Calculated properties

DFT-PBE predicts that the (11-20) surface of LiBaRh (space group P63/mmc) (another cut) has a workfunction of 3.03 eV.
r2SCAN+rVV10 predicts that the (101̄1) BaPdAs surface (space group P6₃/mmc) has a workfunction of 3.05 eV.
r2SCAN+rVV10 gives the (101) AuCd-type MoPt surface a workfunction of 4.47 eV.
r2SCAN+rVV10 gives the (101) Pa₂Mo surface (space group I4/mcm) a workfunction of 3.67 eV.
DFT-PBE gives the (101̄1) ThAu₂ surface (space group P6/mmm) a workfunction of 3.63 eV.
r2SCAN+rVV10 predicts that the (001) Zr₂Au surface (space group I4/mmm) has a workfunction of 4.57 eV.
DFT-PBE predicts that the (010) BaSi surface (space group Cmcm) has a workfunction of 1.66 eV.
DFT-PBE gives the (100) fcc La surface (space group Fm3̄m) a workfunction of 2.77 eV. In the lab, La (P63/mmc) shows a work function of 3.3 eV (value at 0 K).